crystal	space group	functional	remark	formation energy from the elements [eV atom⁻¹]	experiment
Zr2BaSrO6	I-42m	MACE-MPA-0 (machine-learned potential)	-	-3.38	-
Ni2Pd2GeSi3	Pm	LAK	doubtful: it includes the strain energy of another functional's geometry	-0.26	-
Ti2YLaO6	P4/mmm	GGA-PBE	-	-3.06	-
Zn5Hg2CdTe8	Pm	PET-OMat-S (machine-learned potential)	-	-0.38	-
Sc3BBi	Pm-3m	PET-OMat-S (machine-learned potential)	-	-0.56	-
AlSc4N5	I4/mmm	GGA-PBE	-	-1.71	-
MgCuSe2	P4mm	rev-vdW-DF2	-	-0.34	-
ZrFe2SrO6	P4/mmm	r2SCAN meta-GGA	doubtful: it includes the strain energy of another functional's geometry	-2.18	-
MnHgSe2	R3m	SCAN	doubtful: it includes the strain energy of another functional's geometry	-0.49	-
trippkeite copper(II) metaarsenite	-	DFT-LDA	doubtful: it includes the strain energy of another functional's geometry	-1.04	-
GaBNP	P-6m2	DFT-LDA	-	-0.19	-
AgBiSbI	R3m	r²SCAN+D4	-	-0.20	-
Ru4Ge3Si	R3	rev-vdW-DF2	doubtful: it includes the strain energy of another functional's geometry	-0.23	-
TaTiN2	P4/mmm	r2SCAN meta-GGA	doubtful: it includes the strain energy of another functional's geometry	-1.51	-
Tl2SbCl	P-6m2	DFT-LDA	-	-0.25	-
CoRu	P3m1	GGA-PBE	doubtful: it includes the strain energy of another functional's geometry	0.15	-
Ni7V6Si2	Fd-3m	GGA-PBE	-	-0.16	-
W2VTiN2	C2221	r2SCAN meta-GGA	-	-0.72	-
D03 trimanganese silicide	-	GGA-PBE	doubtful: it includes the strain energy of another functional's geometry	-0.34	formation enthalpy = -110.5 kJ/mol (cubic, 298 K)
PbSnBa2O6	P4/mmm	r2SCAN meta-GGA	doubtful: it includes the strain energy of another functional's geometry	-2.21	-
Al3NSb2	Immm	rev-vdW-DF2	-	-0.18	-
AlNi2Ti2Sb	R3m	PET-OMat-S (machine-learned potential)	-	-0.57	-
barium tritelluride	P-421m	GGA-PBE	-	-0.89	-
Zn2SnO3	C2	GGA-PBE	-	-1.25	-